DFT results

Co2CuAgO4 in P-6m2, #187
functional: HSE06
remark: doubtful
hole mass (harmonic mean over directions): 7.203 m_e

ordered Cs1.5Rb0.5N3Cl in P4, #75
functional: r2SCAN
remark: doubtful
hole mass (harmonic mean over directions): 2.737 m_e

Li3VTe4 in P-43m
functional: rev-vdW-DF2
hole mass (harmonic mean over directions): 1.020 m_e
shear modulus (Hill average): 3.38 GPa
Young's modulus (Hill average): 9.07 GPa
elastic constant C11: 22.51 GPa
elastic constant C12: 3.25 GPa

Li8Po3Te in Pm-3m, #221
functional: r2SCAN
hole mass (harmonic mean over directions): 0.415 m_e
highest zone-centre vibration of the computed cell: 383.0 cm⁻¹
energy of mixing from Li2Po and Li2Te in the Fm-3m structure: 1.559 meV/atom

Ca4MgTe5 in Immm
functional: PBEsol
hole mass (harmonic mean over directions): 0.338 m_e
shear modulus (Hill average): 25.66 GPa
Young's modulus (Hill average): 63.94 GPa
highest zone-centre vibration of the computed cell: 214.1 cm⁻¹
Poisson's ratio (Hill average): 0.246
longitudinal speed of sound in a polycrystal: 4.097 km/s

Pb2Rb2S3 in C2/m, #12
functional: LDA
hole mass (harmonic mean over directions): 1.041 m_e
shear modulus (Hill average): 11.00 GPa
Young's modulus (Hill average): 27.14 GPa
highest zone-centre vibration of the computed cell: 270.7 cm⁻¹
Poisson's ratio (Hill average): 0.234
longitudinal speed of sound in a polycrystal: 2.413 km/s

ordered Sn0.5Ge2Si0.5N4 in R3m, #160
functional: mBJ
hole mass (harmonic mean over directions): 0.859 m_e

KB2SbO6 in R-3, #148
functional: TASK
remark: doubtful
hole mass (harmonic mean over directions): 3.289 m_e

InBiSe3 in P21/m, #11
functional: r2SCAN+D3(BJ)-ATM
hole mass (harmonic mean over directions): 0.510 m_e

TlS3Cl in R3m, #160
functional: PBEsol
remark: doubtful
hole mass (harmonic mean over directions): 2.748 m_e

NbSbO5 in P4/n, #85
functional: r2SCAN
hole mass (harmonic mean over directions): 3.347 m_e

ordered BaSi0.5Ge0.5O3 in Fm-3m, #225
functional: PBEsol
remark: doubtful: the gap is so narrow that the bands may be inverted
hole mass (harmonic mean over directions): 0.967 m_e

SrLaNaSSe2 in Cmcm
functional: r2SCAN
hole mass (harmonic mean over directions): 0.950 m_e

Ba2MgTeO6 in Fm-3m
functional: PBEsol
remark: doubtful
hole mass (harmonic mean over directions): 1.190 m_e

AlNaSTe in I212121, #24
functional: r2SCAN
hole mass (harmonic mean over directions): 1.273 m_e
highest zone-centre vibration of the computed cell: 433.3 cm⁻¹

MgPb2S2Se in I4/mmm, #139
functional: PBEsol
hole mass (harmonic mean over directions): 0.358 m_e
shear modulus (Hill average): 21.58 GPa
Young's modulus (Hill average): 57.41 GPa
elastic constant C11: 97.84 GPa
elastic constant C12: 52.02 GPa

Hf5GeN8 in R-3m, #166
functional: r2SCAN
hole mass (harmonic mean over directions): 0.630 m_e
highest zone-centre vibration of the computed cell: 834.2 cm⁻¹
energy of mixing from Ge3N4 and Hf3N4 in the Fd-3m structure: 110.8 meV/atom

ordered Mg0.6Zn0.4Se in I-4m2, #119
functional: LDA
hole mass (harmonic mean over directions): 0.364 m_e

TiSiC2 in P63mc, #186
functional: r2SCAN+rVV10
hole mass (harmonic mean over directions): 0.718 m_e

BiIn2RbI6 in R3, #146
functional: r2SCAN
hole mass (harmonic mean over directions): 0.786 m_e

Mg2CaS3 in Immm, #71
functional: vdW-DF
hole mass (harmonic mean over directions): 0.583 m_e

MgY2O4 in Cmcm
functional: PBEsol
hole mass (harmonic mean over directions): 1.102 m_e

AlGaZnSeS2Te in P1, #1
functional: r2SCAN
remark: doubtful
hole mass (harmonic mean over directions): 0.803 m_e

ordered Ba0.5Ca0.5Ge2S5 in P1, #1
functional: PBEsol
hole mass (harmonic mean over directions): 0.559 m_e
shear modulus (Hill average): 19.59 GPa
Young's modulus (Hill average): 50.68 GPa
Poisson's ratio (Hill average): 0.293
longitudinal speed of sound in a polycrystal: 4.263 km/s

VLi2RbO4 in I-42m, #121
functional: LMBJ
hole mass (harmonic mean over directions): 2.671 m_e

CuAu2FrS2 in C2/m, #12
functional: PBEsol
hole mass (harmonic mean over directions): 0.468 m_e
shear modulus (Hill average): 6.94 GPa
Young's modulus (Hill average): 17.90 GPa
Poisson's ratio (Hill average): 0.288
longitudinal speed of sound in a polycrystal: 1.809 km/s

Sr2As2O2Se3 in C2/m
functional: PBEsol
hole mass (harmonic mean over directions): 0.287 m_e
shear modulus (Hill average): 27.16 GPa
Young's modulus (Hill average): 66.24 GPa
highest zone-centre vibration of the computed cell: 670.5 cm⁻¹
Poisson's ratio (Hill average): 0.219
longitudinal speed of sound in a polycrystal: 3.844 km/s

ordered Rb0.5K0.5H in R3m, #160
functional: vdW-DF
remark: doubtful
hole mass (harmonic mean over directions): 3.896 m_e

Ra2NaO6Br in Fm-3m, #225
functional: PBEsol
remark: doubtful
hole mass (harmonic mean over directions): 2.587 m_e

CaMgTl2Br6 in R-3
functional: PBEsol
hole mass (harmonic mean over directions): 3.640 m_e
shear modulus (Hill average): 7.83 GPa
Young's modulus (Hill average): 21.13 GPa
elastic constant C11: 39.08 GPa
elastic constant C12: 24.29 GPa
elastic constant C13: 16.45 GPa

Cs2ScLuS4 in P-3m1
functional: r2SCAN+D3(BJ)-ATM
hole mass (harmonic mean over directions): 0.651 m_e

NaBiZr2O6 in R3
functional: PBEsol
hole mass (harmonic mean over directions): 2.891 m_e
shear modulus (Hill average): 61.66 GPa
Young's modulus (Hill average): 156.9 GPa
elastic constant C11: 218.8 GPa
elastic constant C12: 93.07 GPa